Computed values

Q: What does PET-OMAD-S (machine-learned potential) give for EuGe2-type CaSi2 (P-3m1)?
A: The energy of formation is -0.41 eV/atom.
Experiment gives CaSi2 (C12, R-3m) a formation enthalpy of -151 kJ/mol, or -0.522 eV/atom (298 K).

Task: estimate the MACE-MPA-0+D3(BJ) (machine-learned potential) result for MgSnO₂ (Pmm2) (Pmm2 site ordering, fraction of unlike pairs = 67%) (remark: doubtful: it relaxed to a cell whose proportions differ from the given one's by over 8%).
Answer: energy of formation -1.95 eV/atom

Task: estimate the SevenNet-l3i5+D3(BJ) (machine-learned potential) result for LiAgN₂O₄ (Cm).
Answer: energy of formation -0.58 eV/atom

Task: estimate the PET-OMAD-S (machine-learned potential) result for ZnAl2 (I4/mcm).
Answer: energy of formation 0.05 eV/atom

Task: estimate the vdW-DF-cx result for Nb₂WMoO₈ (Cmm2) (remark: doubtful: it includes the strain energy of another functional's geometry).
Answer: energy of formation -2.38 eV/atom

Task: estimate the PET-OMat-S (machine-learned potential) result for Ag4In (P-6m2).
Answer: energy of formation 0.02 eV/atom

Task: estimate the SevenNet-l3i5 (machine-learned potential) result for MgCdZnO₃ (Cm).
Answer: energy of formation -1.67 eV/atom

Task: estimate the MACE-MPA-0 (machine-learned potential) result for BaSrHfSnO₆ (F4̄3m).
Answer: energy of formation -2.95 eV/atom

Task: estimate the PBE+U result for Ag5CrSi2O8 (C2).
Answer: energy of formation -1.58 eV/atom

Task: estimate the PET-OMat-S (machine-learned potential) result for Ag₃Cu₂NiSn₂ (Pm).
Answer: energy of formation 0.04 eV/atom

Task: estimate the PBEsol result for a sheet of WMoSe2Te2 (remark: doubtful: it includes the strain energy of another functional's geometry).
Answer: energy of formation -0.39 eV/atom

Task: estimate the LDA result for GaAlN2 (P3m1) (P3m1 order with 17% unlike pairs).
Answer: energy of formation -1.19 eV/atom

Task: estimate the PBEsol result for Zn₄HfSiO₈ (I4̄).
Answer: energy of formation -2.14 eV/atom

Q: What does PBE+D3(BJ) give for GaNbS₂Se₂ (P2/m)?
A: The energy of formation is -0.64 eV/atom.

Q: What does PBE+U give for Tl₂Ti₂V₂O₁₁ (C2/m)?
A: The energy of formation is -2.35 eV/atom.

Q: What does LDA give for PbTaCSn (R3m) (remark: doubtful: it includes the strain energy of another functional's geometry)?
A: The energy of formation is 0.36 eV/atom.

Task: estimate the WC result for Sr₃ZrTi₂O₉ (P3̄m1).
Answer: energy of formation -3.44 eV/atom

Q: What does PBE+D3(BJ) give for AgCuBr₂ (P4̄m2)?
A: The energy of formation is -0.29 eV/atom.

Task: estimate the PET-MAD-S 1.6 (machine-learned potential) result for SnPtTe4 (P-3m1) (remark: doubtful: it includes the strain energy of another functional's geometry).
Answer: energy of formation -0.29 eV/atom

Task: estimate the r2SCAN result for MnFePtNi (Cmmm) (remark: doubtful: it includes the strain energy of another functional's geometry).
Answer: energy of formation -0.05 eV/atom

Task: estimate the PBE result for GaAl₆As₇ (I4̄m2).
Answer: energy of formation -0.49 eV/atom

Q: What does LAK give for Hg7S4Se3 (R3m) (remark: doubtful: it includes the strain energy of another functional's geometry)?
A: The energy of formation is -0.05 eV/atom.

Q: What does LDA give for Mo₃SnS₈ (Pmm2) (remark: doubtful: it includes the strain energy of another functional's geometry)?
A: The energy of formation is -0.72 eV/atom.

Task: estimate the PET-OMAD-S (machine-learned potential) result for Ca₃GeS (Pm3̄m).
Answer: energy of formation -0.97 eV/atom

Q: What does PBEsol give for HfNb2N3 (P-3m1)?
A: The energy of formation is -1.48 eV/atom.

Task: estimate the PBEsol result for Sr₂IrSnO₆ (P4/mmm).
Answer: energy of formation -1.94 eV/atom

Q: What does PBEsol give for TaNb3O8 (Pmmm) (remark: doubtful: it includes the strain energy of another functional's geometry)?
A: The energy of formation is -2.62 eV/atom.

Task: estimate the SCAN result for V₆SiAs (Pm3̄) (remark: doubtful: it includes the strain energy of another functional's geometry).
Answer: energy of formation -0.52 eV/atom

Q: What does PBEsol give for K₂CoTiO₄ (Pmm2)?
A: The energy of formation is -1.80 eV/atom.

Task: estimate the PBE result for Pt₈In₂P (P4/mmm).
Answer: energy of formation -0.41 eV/atom

Q: What does LDA give for Co₃LaB (Pm3̄m)?
A: The energy of formation is -0.24 eV/atom.

Task: estimate the PBEsol result for PdAgCu₂ (P4/mmm).
Answer: energy of formation -0.04 eV/atom